First-principles data

## Zn₄P₆N₁₂S (211) [I-43m], terminated by a half-occupied layer of N, with N and 3 Zn beneath, from the bulk band edges
r2SCAN results
valence band maximum below the vacuum level: 7.22 eV

## Ba3As2P4O16 [C2/c], N on O's site, site 8f at 0.16 0.43 0.34
r2SCAN with HSE06 band edges results
E(0/+) - E_VBM: 1.46 eV
E_CBM - E(0/+): 4.71 eV
E(−/0) - E_VBM: 1.83 eV
E_CBM - E(−/0): 4.33 eV

## indium monophosphide, interstitial In diffusion, ion charge: 3, path: the easiest
r2SCAN+rVV10 on a learned potential's paths results
diffusion energy barrier: 0.89 eV

## Sr₆YRh(BO₃)₆ [R-3], V(Rh)
r2SCAN with HSE06 band edges results
remark: further charges may be stable
no-phonon line energy for electron trapping by the defect in charge state -2: 2.97 eV
Franck–Condon relaxation energy on electron trapping by the -2 charge state: 1.46 eV
average phonon energy for electron capture in charge state -2: 80 meV
Huang–Rhys factor (lower bound) for electron capture in the -2 charge state: 18.3
classical electron capture barrier for charge state -2: 0.39 eV
vertical emission energy for radiative electron capture by the -2 state: 1.51 eV